First-principles data

Calculations on Br2 Ca2 Cl1 F1 I1 Li1 in P1̄ with r²SCAN+rVV10 yield a theoretical band gap of 5.2 eV. With r²SCAN, we obtain for Fe2Ni13Te in P4/mmm a largest atom-resolved magnetic moment of 3.20 Bohr magnetons, a magnetization of 0.94 T, a Fermi-level spin polarization magnitude of 74 % and an energy change from FM to the most stable non-FM ordering of 35 meV per magnetic atom.